DFT results

Within rev-vdW-DF2, Ga3AlBSb5 [Imm2] is found to have an energy of formation of 0.06 eV/atom.
Within PET-OMat-S (machine-learned potential), ordered CuIn0.5Ga0.5SeS [Fmm2] is found to have an energy of formation of -0.49 eV/atom.
Ba3Sn2O7 [Cmmm] was studied in r2SCAN+D3(BJ) (remark: doubtful: it includes the strain energy of another functional's geometry), where its energy of formation equals -2.54 eV/atom.
Cs2AcLaTeS3 [Pm] was studied in DFT (PBEsol), where its energy of formation equals -1.78 eV/atom.